Simulation summary

| crystal | space group | functional | m<sub>e</sub>* (∥ ab) [m_0] | electron effective mass m<sub>e</sub>* along the c direction [m_0] |
|---|---|---|---|---|
| trigonal Ac1 As2 O6 Tl3 | P-3m1 | r²SCAN | 2.3 | 2.4 |